Simulation summary

[PET-OMat-S (machine-learned potential)] Sn₂Ni₂CuAg₃ (Pm, no. 6): E_f = 0.0 eV per atom
[r2SCAN] Ge₃HfTi₂O₉ (P4mm, no. 99) (remark: doubtful: it includes the strain energy of another functional's geometry): E_f = -2.4 eV per atom
[r2SCAN] Ta₂AlLaS₈ (C2, no. 5): E_f = -1.3 eV per atom
[PBE] In₃SbAs₂ (P3m1, no. 156): E_f = -0.2 eV per atom
[r2SCAN] MoWS₃O (P1, no. 1) (remark: doubtful: the cells may differ in a second way, such as a distortion that only some of them made, so their differences needn't come from the stated change): E_f = -0.9 eV per atom
[PET-OMat-S (machine-learned potential)] In₂ZnGd₂Li (P6̄m2, no. 187): E_f = -0.4 eV per atom
[PBEsol] tetragonal TlInTe2 (I4/mcm): E_f = -0.3 eV per atom
[r2SCAN] V₂HfSi₆ (C222, no. 21): E_f = -0.4 eV per atom
[PET-OMat-S (machine-learned potential)] AgNaSe (Pnma): E_f = -0.6 eV per atom
[r2SCAN] NbW2MoSi8 (P2/m): E_f = -0.4 eV per atom
[LDA] SnFe₃ (Fm3̄m, no. 225): E_f = 0.0 eV per atom
[PET-OMat-S (machine-learned potential)] PbHgPt₁₀Si₂ (Pmmm, no. 47): E_f = -0.3 eV per atom